Computed values

We ran PBEsol ΔSCF on r²SCAN+rVV10 geometries on an N atom (in C6H16MoN3; bonded to 2 C and Mo) of the adsorbed product of the step O-Mo(NtBu)2(NMe2)* → O-Mo(NtBu)(NMe2)(NH)* + Me2C=CH2 (earlier: Mo(NtBu)2(NMe2)2 binds at O-H and loses NMe2 as HNMe2) on low-cristobalite SiO2 (101) facet terminated by single silanols at 4.9/nm² (surface coverage 0.61 nm⁻²) (remark: not checked against measurements; the product may have lower forms) and found that its core-level N 1s binding-energy shift (relative to N bonded to 2 C and Mo in gaseous Mo(NtBu)2(NMe2)2) is 1.04 eV.

When an N atom (in C11H24HfN3; bonded to H, 2 C and Hf; donating an H bond to O) of reacted HfCp(NMe2)3 (split into C9H17HfN2 (on O) and C2H7N (with H from the slab, with no bond to the surface)) on amorphous HfO2 surface at a coverage of 6.7 OH per nm² (surface coverage 0.84 nm⁻²) is calculated with PBEsol ΔSCF on r²SCAN+rVV10 geometries (remark: not checked against measurements; one small patch, and a learned potential made the glass; other products may be lower), the N 1s core-level shift relative to N bonded to 2 C and one Hf in gas-phase CpHf(NMe2)3 is 0.34 eV.

When a Mg–H defect pair (Mg_Si–H_i) in beta-trisilicon tetranitride in P63/m (charge -1, atom: N with 1 H at 1.05 Å, 2 Si at 1.74 Å and 1 Mg at 2.03 Å, 1.0 Å from the defect) is calculated with r²SCAN ΔSCF (remark: such values missed their lab check), the N 1s core-level shift relative to the same site in the perfect crystal is 0.14 eV, the N 1s binding energy minus its site-averaged value in the defect-free lattice is -0.17 eV, the initial-state contribution to the N 1s core-level shift relative to the same site in the perfect crystal is -0.12 eV and the ΔEB(N 1s) due to final-state effects (vs. the same site in the pristine host) is 0.26 eV.

When an N atom (in C6H18N3Ti; bonded to 2 C and Ti) of the adsorbed product of the step Ti(NMe2)4 → Ti(NMe2)3* + NMe2* on clean Ru(0001) surface (surface coverage 0.99 nm⁻²) is calculated with r²SCAN ΔSCF on r²SCAN+rVV10 geometries (remark: not checked against measurements; the product may have lower forms; the hole is probably overscreened in this small cell), the XPS chemical shift of N 1s relative to nitrogen bonded to 2 C and Ti in gaseous tetrakis(dimethylamido)titanium, corrected by adding the adsorbate-free substrate's work function is 0.03 eV and the final-state (screening) part of the N 1s shift (relative to N bonded to 2 C and Ti in gaseous Ti(NMe2)4, after adding the adsorbate-free surface's work function) is -1.78 eV.

When a surface N atom (bonded to 4 Ga; 2.6 Å below the surface's top heavy atom; one of 12 alike) of GaN(0001), with NH2 on three in four of the top Ga atoms and NH3 on the rest is calculated with HSE06 ΔSCF on r²SCAN+rVV10 geometries (remark: its lab check passed, but had no case like this; the slab has an unscreened polarization field; the slab's own field lowers the top's lines by roughly 0.2 eV against the substrate's), the N 1s BE shift from the substrate signal is -0.02 eV.